Formula	Case	Theory	Smallest bond length between O of the adsorbate and Ru of the surface [Å]	Smallest bond length between C of the adsorbate and Ru of the surface [Å]	Longest O–C bond in the adsorbed species [Å]	Length of the O–H bond in the adsorbed state [Å]
COOH* on p-cymene-precovered Ru(0001) (0.6 cymene/nm²)	1.59 nm² cell, cymene: p-cymene	rev-vdW-DF2	2.17	2.03	1.35	0.98